BiFe2LaO6 (R32, No. 155)
functional: PBEsol
ΔE_f: -1.88 eV atom⁻¹